Relaxed structures from a DFT study of Te on Ge's site at the 30° Shockley partial in Ge (Fd-3m)

They can include metastable forms and reference structures, such as a clean host or a free molecule. Learned potentials proposed many of the starting structures, and made any amorphous part.

The defect in the dipole's cell (Ge575Te, charge +1), relaxed in r2SCAN:
576
Lattice="21.4749 -19.7064 0.976 20.3655 19.7064 -0.8394 0 0 16.0607" pbc="T T T"
Ge 12.513 9.426 -0.342
Ge 28.769 10.251 -0.285
Ge 17.221 6.145 -0.167
Ge 26.488 6.965 -0.185
Ge 19.523 9.417 -0.156
Ge 26.468 9.415 -0.199
Ge 14.851 10.241 -0.225
Ge 21.843 10.233 -0.151
Ge 14.878 12.714 -0.205
Ge 24.168 13.513 -0.15
Ge 21.934 2.86 -0.051
Ge 17.276 3.686 -0.096
Ge 24.236 3.685 -0.074
Ge 24.183 6.141 -0.135
Ge 19.542 6.958 -0.137
Ge 21.853 12.692 -0.123
Ge 17.221 13.514 -0.133
Ge 17.286 15.974 -0.054
Ge 24.208 15.971 -0.083
Ge 19.626 16.807 -0.032
Ge 19.742 -0.416 0.086
Ge 15.197 0.405 0.072
Ge 22.042 0.404 0.065
Ge 12.933 -0.429 0.151
Ge 12.968 -2.901 0.284
Ge 26.868 -2.869 0.28
Ge 29.325 -6.949 0.428
Ge 10.746 -6.303 0.457
Ge 31.662 -6.093 0.527
Ge 10.739 -3.896 0.455
Ge 31.667 -3.596 0.485
Ge 8.408 -7.024 0.578
Ge 6.144 -2.893 0.694
Ge 34.042 -2.825 0.867
Ge 6.212 -0.408 0.866
Ge 3.958 0.431 0.964
Ge 41.323 -0.429 1.105
Ge 39.044 0.415 1.173
Ge 4.237 2.889 1.198
Ge 34.301 -0.378 1.32
Ge 6.605 3.69 1.277
Ge 6.649 6.157 1.366
Ge 34.567 3.762 1.489
Ge 34.585 6.203 1.538
Ge 8.997 6.942 1.578
Ge 11.346 10.27 1.638
Ge 32.257 3.011 1.722
Ge 13.71 6.139 1.744
Ge 29.932 7.054 1.713
Ge 29.93 9.481 1.711
Ge 9.601 -0.653 1.788
Ge 11.433 2.812 1.751
Ge 13.753 3.672 1.83
Ge 27.652 6.164 1.818
Ge 16.038 6.959 1.822
Ge 16.027 9.424 1.797
Ge 18.357 10.234 1.848
Ge 25.31 10.229 1.818
Ge 25.311 12.679 1.84
Ge 18.452 2.864 1.938
Ge 25.401 2.872 1.941
Ge 20.764 3.681 1.945
Ge 27.695 3.708 1.881
Ge 20.708 6.139 1.882
Ge 23.021 6.956 1.873
Ge 22.998 9.411 1.856
Ge 18.377 12.696 1.878
Ge 20.703 13.515 1.894
Ge 23.081 16.806 1.948
Ge 30.093 -0.393 2.039
Ge 20.76 15.974 1.969
Ge 16.283 -0.419 2.133
Ge 23.211 -0.419 2.085
Ge 11.748 0.385 2.131
Ge 18.583 0.408 2.092
Ge 25.494 0.415 2.07
Ge 18.776 -16.818 2.19
Ge 21.095 -15.986 2.166
Ge 21.142 -13.526 2.247
Ge 21.06 -3.692 2.212
Ge 16.419 -2.875 2.225
Ge 23.371 -2.874 2.221
Ge 16.526 -12.689 2.304
Ge 23.467 -12.708 2.262
Ge 16.524 -10.238 2.332
Ge 23.481 -10.246 2.296
Ge 18.835 -9.422 2.292
Ge 25.81 -9.432 2.344
Ge 18.809 -6.966 2.28
Ge 25.795 -6.968 2.325
Ge 14.171 -6.164 2.346
Ge 21.121 -6.149 2.27
Ge 14.126 -3.709 2.29
Ge 28.076 -3.681 2.326
Ge 32.257 0.644 2.336
Ge 28.124 -6.147 2.407
Ge 9.581 -3.009 2.429
Ge 30.396 -2.822 2.411
Ge 30.492 -10.278 2.51
Ge 11.893 -9.457 2.458
Ge 11.88 -7.019 2.478
Ge 32.843 -6.949 2.57
Ge 7.253 -6.216 2.606
Ge 7.276 -3.777 2.649
Ge 35.193 -6.164 2.771
Ge 7.58 0.376 2.796
Ge 35.243 -3.697 2.854
Ge 37.614 -2.898 2.935
Ge 2.856 -0.428 2.966
Ge 0.58 0.417 3.026
Ge 37.916 -0.442 3.161
Ge 35.66 0.396 3.246
Ge 7.802 2.825 3.268
Ge 35.705 2.88 3.441
Ge 10.175 6.082 3.622
Ge 33.43 7.01 3.566
Ge 10.172 3.585 3.684
Ge 31.101 3.886 3.7
Ge 31.091 6.294 3.702
Ge 12.509 6.94 3.723
Ge 12.513 9.424 3.676
Ge 28.777 10.256 3.746
Ge 26.494 6.973 3.833
Ge 26.471 9.424 3.818
Ge 14.852 10.236 3.792
Ge 14.877 12.706 3.815
Ge 14.946 2.856 3.883
Ge 28.869 2.894 3.877
Ge 17.268 3.681 3.924
Ge 24.242 3.689 3.944
Ge 17.213 6.143 3.851
Ge 24.189 6.144 3.882
Ge 19.537 6.956 3.881
Ge 19.521 9.417 3.861
Ge 21.842 10.234 3.866
Ge 21.858 12.695 3.893
Ge 17.216 13.514 3.886
Ge 24.177 13.514 3.866
Ge 24.228 15.974 3.93
Ge 28.913 0.423 4.021
Ge 21.94 2.864 3.965
Ge 17.277 15.975 3.968
Ge 19.614 16.806 3.988
Ge 19.776 -0.414 4.098
Ge 26.643 -0.411 4.096
Ge 15.073 0.403 4.122
Ge 22.067 0.408 4.085
Ge 22.231 -16.816 4.167
Ge 17.64 -15.982 4.218
Ge 24.567 -15.985 4.19
Ge 17.589 -3.696 4.234
Ge 19.891 -2.871 4.208
Ge 12.765 -0.454 4.23
Ge 17.674 -13.524 4.292
Ge 24.624 -13.523 4.273
Ge 19.988 -12.702 4.263
Ge 26.962 -12.712 4.339
Ge 19.994 -10.243 4.296
Ge 15.366 -9.423 4.349
Ge 22.314 -9.426 4.3
Ge 15.343 -6.972 4.341
Ge 22.292 -6.967 4.287
Ge 17.648 -6.151 4.289
Ge 24.613 -6.153 4.316
Ge 24.556 -3.694 4.25
Ge 12.97 -2.901 4.307
Ge 26.872 -2.861 4.295
Ge 13.067 -10.265 4.431
Ge 26.987 -10.242 4.366
Ge 29.334 -6.946 4.44
Ge 29.326 -9.43 4.488
Ge 10.698 -6.17 4.483
Ge 31.673 -6.093 4.536
Ge 10.682 -3.708 4.488
Ge 31.689 -3.599 4.477
Ge 8.4 -7.008 4.604
Ge 6.188 -2.926 4.704
Ge 6.408 -0.459 4.82
Ge 34.084 -2.855 4.857
Ge 4.107 0.408 4.937
Ge 32.322 0.637 4.91
Ge 41.264 -0.429 5.149
Ge 34.471 -0.422 5.211
Ge 38.989 0.414 5.218
Ge 4.259 2.878 5.204
Ge 6.618 3.681 5.273
Ge 6.658 6.152 5.371
Ge 34.591 3.772 5.469
Ge 34.593 6.209 5.546
Ge 32.295 2.986 5.599
Ge 9.002 6.941 5.588
Ge 29.951 7.019 5.748
Ge 29.94 9.455 5.738
Ge 11.344 10.273 5.653
Ge 11.402 2.794 5.782
Ge 13.698 6.127 5.765
Ge 27.658 6.159 5.832
Ge 16.029 6.953 5.842
Ge 16.023 9.42 5.816
Ge 25.308 10.225 5.837
Ge 30.282 -0.359 5.941
Ge 13.734 3.655 5.852
Ge 27.704 3.705 5.881
Ge 20.709 6.14 5.897
Ge 23.021 6.956 5.888
Ge 22.997 9.411 5.872
Ge 18.354 10.232 5.865
Ge 18.377 12.695 5.893
Ge 25.306 12.675 5.864
Ge 20.704 13.516 5.908
Ge 18.457 2.865 5.952
Ge 25.411 2.868 5.955
Ge 20.767 3.683 5.96
Ge 20.763 15.976 5.98
Ge 23.088 16.809 5.957
Ge 16.317 -0.42 6.103
Ge 23.224 -0.417 6.114
Ge 18.604 0.41 6.082
Ge 25.517 0.412 6.099
Ge 18.766 -16.818 6.209
Ge 21.086 -15.983 6.187
Ge 21.062 -3.69 6.229
Ge 16.423 -2.877 6.232
Ge 23.373 -2.872 6.236
Ge 21.138 -13.523 6.264
Ge 16.533 -12.685 6.313
Ge 23.463 -12.7 6.28
Ge 16.527 -10.235 6.346
Ge 23.483 -10.238 6.312
Ge 18.838 -9.419 6.309
Ge 18.81 -6.964 6.299
Ge 25.807 -6.957 6.338
Ge 21.123 -6.147 6.288
Ge 14.131 -3.714 6.312
Ge 28.108 -3.658 6.333
Ge 11.575 0.359 6.255
Ge 11.894 -9.463 6.442
Ge 25.814 -9.423 6.361
Ge 11.884 -7.026 6.44
Ge 14.176 -6.168 6.354
Ge 28.139 -6.13 6.416
Ge 30.444 -2.797 6.404
Ge 30.493 -10.279 6.523
Ge 32.837 -6.948 6.588
Ge 7.245 -6.221 6.638
Ge 9.549 -2.999 6.58
Ge 7.254 -3.785 6.705
Ge 35.187 -6.169 6.788
Ge 35.236 -3.706 6.875
Ge 2.905 -0.423 6.93
Ge 7.399 0.416 6.92
Ge 37.595 -2.892 6.954
Ge 0.617 0.416 7.003
Ge 37.801 -0.425 7.195
Ge 9.533 -0.647 7.254
Ge 35.523 0.44 7.268
Ge 7.767 2.849 7.301
Ge 35.672 2.907 7.456
Ge 10.166 6.089 7.642
Ge 33.429 7.014 7.573
Ge 10.154 3.594 7.706
Ge 31.174 3.695 7.691
Ge 31.14 6.154 7.699
Ge 12.503 6.943 7.741
Ge 12.511 9.428 7.691
Ge 26.494 6.96 7.845
Ge 26.471 9.41 7.833
Ge 14.85 10.241 7.812
Ge 28.775 10.241 7.758
Ge 14.875 12.713 7.833
Ge 14.96 2.855 7.896
Ge 28.883 2.886 7.872
Ge 17.274 3.688 7.937
Ge 17.219 6.147 7.866
Ge 24.187 6.139 7.897
Ge 19.541 6.959 7.896
Ge 19.521 9.418 7.878
Ge 21.841 10.234 7.882
Ge 21.851 12.694 7.91
Ge 17.216 13.519 7.899
Ge 24.166 13.514 7.883
Ge 24.207 15.972 7.95
Ge 29.098 0.44 7.978
Ge 21.939 2.86 7.98
Ge 24.242 3.684 7.954
Ge 17.277 15.982 7.979
Ge 19.619 16.809 8.001
Ge 19.746 -0.416 8.121
Ge 26.781 -0.404 8.071
Ge 15.194 0.405 8.105
Ge 22.047 0.403 8.1
Ge 22.237 -16.817 8.175
Ge 17.622 -15.983 8.234
Ge 24.574 -15.988 8.194
Ge 19.886 -2.872 8.223
Ge 12.931 -0.43 8.184
Ge 17.667 -13.524 8.308
Ge 24.628 -13.526 8.281
Ge 19.983 -12.703 8.28
Ge 26.967 -12.721 8.349
Ge 19.996 -10.243 8.312
Ge 22.316 -9.424 8.316
Ge 22.299 -6.963 8.3
Ge 17.638 -6.15 8.305
Ge 24.622 -6.147 8.328
Ge 17.583 -3.693 8.25
Ge 24.569 -3.686 8.259
Ge 12.967 -2.902 8.316
Ge 26.891 -2.858 8.299
Ge 13.049 -10.246 8.444
Ge 26.988 -10.248 8.378
Ge 15.36 -9.43 8.365
Ge 15.332 -6.979 8.359
Ge 29.324 -9.431 8.501
Ge 29.33 -6.946 8.454
Ge 10.746 -6.306 8.489
Ge 10.739 -3.898 8.487
Ge 31.683 -3.59 8.494
Ge 8.411 -7.031 8.617
Ge 31.663 -6.085 8.553
Ge 6.142 -2.891 8.728
Ge 34.064 -2.828 8.859
Ge 6.21 -0.406 8.901
Ge 3.956 0.432 8.999
Ge 41.294 -0.426 9.138
Ge 34.229 -0.368 9.17
Ge 39.003 0.41 9.2
Ge 4.236 2.889 9.23
Ge 6.604 3.691 9.308
Ge 6.649 6.158 9.397
Ge 34.543 3.768 9.492
Ge 34.582 6.203 9.555
Ge 8.997 6.944 9.609
Ge 32.29 2.857 9.692
Ge 29.97 6.98 9.721
Ge 29.948 9.427 9.736
Ge 11.344 10.277 9.67
Ge 9.601 -0.653 9.821
Ge 11.433 2.812 9.782
Ge 13.708 6.14 9.775
Ge 27.667 6.148 9.84
Ge 16.025 9.426 9.832
Ge 25.311 10.226 9.848
Ge 13.752 3.673 9.862
Ge 27.712 3.693 9.885
Ge 20.709 6.137 9.912
Ge 16.036 6.961 9.856
Ge 23.022 6.954 9.902
Ge 22.999 9.41 9.886
Ge 18.355 10.237 9.88
Ge 18.373 12.699 9.909
Ge 25.312 12.677 9.871
Ge 20.699 13.517 9.926
Ge 30.244 -0.345 10.04
Ge 18.454 2.863 9.968
Ge 25.418 2.863 9.96
Ge 20.767 3.68 9.974
Ge 20.755 15.977 10
Ge 23.077 16.807 9.979
Ge 23.258 -0.418 10.099
Ge 18.582 0.407 10.123
Ge 25.563 0.407 10.059
Ge 18.763 -16.821 10.216
Ge 21.085 -15.988 10.197
Ge 21.066 -3.69 10.24
Ge 23.379 -2.874 10.244
Ge 16.283 -0.421 10.164
Ge 11.747 0.385 10.163
Ge 21.138 -13.528 10.277
Ge 16.524 -12.692 10.331
Ge 23.465 -12.708 10.292
Ge 23.482 -10.245 10.326
Ge 18.835 -9.422 10.322
Ge 18.812 -6.966 10.309
Ge 21.125 -6.148 10.298
Ge 14.126 -3.714 10.321
Ge 28.095 -3.673 10.343
Ge 16.418 -2.878 10.256
Ge 16.524 -10.241 10.361
Ge 25.811 -9.43 10.373
Ge 25.8 -6.965 10.352
Ge 14.171 -6.17 10.376
Ge 28.129 -6.14 10.432
Ge 30.408 -2.79 10.412
Ge 30.491 -10.275 10.539
Ge 11.895 -9.468 10.487
Ge 11.88 -7.028 10.509
Ge 9.581 -3.01 10.46
Ge 32.836 -6.941 10.599
Ge 7.253 -6.217 10.637
Ge 32.443 0.573 10.552
Ge 7.277 -3.777 10.68
Ge 35.183 -6.148 10.804
Ge 7.582 0.378 10.827
Ge 35.228 -3.674 10.875
Ge 37.601 -2.886 10.969
Ge 2.844 -0.426 10.997
Ge 0.563 0.417 11.054
Ge 37.851 -0.424 11.203
Ge 35.566 0.43 11.151
Ge 7.802 2.826 11.298
Ge 35.677 2.895 11.446
Ge 33.428 6.991 11.591
Ge 10.172 3.587 11.714
Ge 31.108 3.779 11.65
Ge 10.175 6.084 11.652
Ge 31.108 6.215 11.739
Ge 12.512 9.428 11.706
Ge 12.508 6.943 11.754
Ge 26.476 9.416 11.844
Ge 14.848 10.247 11.826
Ge 28.785 10.238 11.759
Ge 14.869 12.721 11.848
Ge 14.946 2.855 11.913
Ge 28.852 2.892 11.908
Ge 17.214 6.141 11.881
Ge 24.195 6.139 11.907
Ge 19.537 6.956 11.91
Ge 26.502 6.963 11.853
Ge 19.522 9.416 11.89
Ge 21.842 10.234 11.895
Ge 21.858 12.695 11.921
Ge 17.212 13.518 11.917
Ge 24.177 13.514 11.894
Ge 28.945 0.432 11.963
Ge 21.946 2.861 11.991
Ge 17.268 3.68 11.953
Ge 24.25 3.682 11.963
Ge 17.27 15.979 11.996
Ge 24.228 15.975 11.958
Ge 19.607 16.808 12.019
Ge 19.788 -0.416 12.119
Ge 26.671 -0.417 12.118
Ge 22.086 0.405 12.096
Ge 22.224 -16.817 12.196
Ge 17.625 -15.987 12.247
Ge 24.562 -15.985 12.22
Ge 19.893 -2.873 12.235
Ge 15.072 0.402 12.151
Ge 17.666 -13.528 12.321
Ge 24.621 -13.524 12.303
Ge 19.983 -12.705 12.293
Ge 19.992 -10.245 12.326
Ge 22.312 -9.428 12.329
Ge 22.291 -6.968 12.316
Ge 17.647 -6.155 12.318
Ge 24.613 -6.156 12.344
Ge 17.59 -3.699 12.263
Ge 24.556 -3.696 12.276
Ge 12.97 -2.904 12.337
Ge 26.874 -2.869 12.31
Ge 12.765 -0.455 12.26
Ge 26.96 -12.713 12.369
Ge 26.985 -10.243 12.395
Ge 15.363 -9.433 12.379
Ge 15.341 -6.98 12.372
Ge 13.063 -10.279 12.463
Ge 29.323 -9.43 12.518
Ge 29.327 -6.946 12.469
Ge 10.699 -6.175 12.512
Ge 10.682 -3.712 12.518
Ge 31.65 -3.589 12.49
Ge 8.405 -7.021 12.626
Ge 31.664 -6.087 12.57
Ge 6.186 -2.924 12.732
Ge 6.407 -0.457 12.847
Ge 34.03 -2.852 12.882
Ge 4.106 0.41 12.963
Ge 34.464 -0.41 13.201
Ge 41.245 -0.427 13.179
Ge 38.962 0.418 13.246
Ge 4.259 2.879 13.232
Ge 6.618 3.682 13.303
Ge 6.658 6.153 13.401
Ge 34.605 3.756 13.516
Ge 34.583 6.204 13.582
Ge 9.003 6.943 13.618
Ge 32.246 3.154 13.71
Ge 11.344 10.277 13.684
Ge 11.402 2.794 13.811
Ge 13.698 6.127 13.794
Ge 29.949 7.011 13.76
Ge 16.024 9.42 13.843
Ge 29.939 9.45 13.757
Ge 13.735 3.655 13.881
Ge 27.692 3.705 13.914
Ge 20.711 6.138 13.923
Ge 27.655 6.159 13.863
Ge 16.03 6.953 13.87
Ge 23.024 6.953 13.913
Ge 22.999 9.409 13.898
Ge 18.355 10.232 13.893
Ge 25.31 10.223 13.861
Ge 18.378 12.694 13.919
Ge 25.307 12.673 13.89
Ge 20.705 13.516 13.936
Ge 29.956 -0.445 14.05
Ge 18.459 2.863 13.979
Ge 25.401 2.867 13.986
Ge 20.77 3.68 13.985
Ge 20.765 15.976 14.006
Ge 23.089 16.809 13.984
Ge 16.321 -0.421 14.129
Ge 23.218 -0.42 14.135
Ge 18.611 0.408 14.104
Ge 25.509 0.41 14.112
Ge 18.755 -16.817 14.239
Ge 21.08 -15.985 14.217
Ge 21.134 -13.526 14.294
Ge 16.528 -12.693 14.348
Ge 23.459 -12.704 14.31
Ge 23.478 -10.243 14.342
Ge 18.834 -9.424 14.339
Ge 18.807 -6.968 14.33
Ge 21.12 -6.151 14.317
Ge 14.132 -3.716 14.341
Ge 21.06 -3.693 14.258
Ge 16.424 -2.878 14.261
Ge 23.371 -2.876 14.263
Ge 11.576 0.359 14.284
Ge 16.522 -10.24 14.378
Ge 25.808 -9.432 14.391
Ge 25.793 -6.968 14.37
Ge 14.176 -6.171 14.383
Ge 28.124 -6.151 14.45
Ge 28.066 -3.684 14.365
Te 32.325 0.613 14.444
Ge 11.894 -9.468 14.472
Ge 11.884 -7.03 14.47
Ge 30.404 -2.854 14.451
Ge 30.493 -10.276 14.554
Ge 32.836 -6.941 14.618
Ge 9.55 -2.999 14.608
Ge 7.246 -6.223 14.658
Ge 7.255 -3.786 14.729
Ge 35.18 -6.143 14.823
Ge 35.217 -3.664 14.912
Ge 7.399 0.416 14.948
Ge 37.596 -2.891 14.989
Ge 2.908 -0.423 14.954
Ge 0.621 0.418 15.025
Ge 9.533 -0.647 15.281
Ge 37.826 -0.431 15.251
Ge 7.767 2.849 15.331
Ge 35.536 0.415 15.355
Ge 35.676 2.892 15.511
Ge 33.426 7.016 15.617
Ge 10.155 3.594 15.735
Ge 10.166 6.088 15.671
Ge 31.104 3.813 15.795
Ge 31.103 6.248 15.768
Ge 12.504 6.942 15.77
Ge 14.961 2.854 15.924
Ge 28.844 2.9 15.926
Ge 26.654 -0.417 16.146
Ge 28.927 0.44 16.086
Ge 22.239 -16.817 16.203
Ge 24.575 -15.988 16.223
Ge 17.624 -15.985 16.272
Ge 17.665 -13.526 16.343
Ge 24.628 -13.526 16.311
Ge 19.982 -12.706 16.311
Ge 19.992 -10.246 16.343
Ge 22.312 -9.429 16.347
Ge 22.291 -6.969 16.332
Ge 17.638 -6.15 16.336
Ge 17.583 -3.693 16.28
Ge 24.551 -3.696 16.294
Ge 19.886 -2.872 16.253
Ge 26.967 -12.721 16.379
Ge 26.986 -10.249 16.409
Ge 15.36 -9.427 16.397
Ge 15.332 -6.976 16.39
Ge 24.612 -6.155 16.361
Ge 13.05 -10.243 16.479
Ge 29.324 -9.433 16.533
